How well do first-principles methods describe CaBi4Ti4O15 (Cmc21)?

Static dielectric constant. Calculations give 67.8 with HSE06 hybrid DFT. In the lab it is 139 (bismuth layer-structured, m=4, ceramic, 298 K) and 148 (bismuth layer (Aurivillius), ceramic, 298 K, Mn-modified, free (unclamped)).

Band gap. Calculations give 3.95 eV with HSE06 hybrid DFT and 2.88 eV with r2SCAN meta-GGA. Experiment gives 3.36 eV.